Computed values

| crystal | symmetry | case | functional | remark | result |
|---|---|---|---|---|---|
| ZrO2 | Pca21 | Ba on Zr's site | DFT (r2SCAN) | this charge state isn't settled | m_loc(Ba), q = +1, PAW-sphere projection 0.02 μ_B |
| B-ditantalum pentoxide | C2/c, no. 15 | Ba_Ta center | DFT (r2SCAN) | the spin is unsure; this charge state isn't settled | m_loc(Ba), q = 0, PAW-sphere projection 0.00 μ_B |